Simulation summary

- Cr9Li2Si16 (P1, triclinic), close pair: DFT-r2SCAN minimum distance between the two lithium atoms 2.369 angstrom